{"compound": "CaYIn6", "space_group": "P4/mmm, tetragonal", "system": "substitutional hafnium impurity at the yttrium site, 1/4 substitution", "method": "DFT-HSE06", "N(E) within ~0.4 eV of EF [states/eV per atom]": 0.397}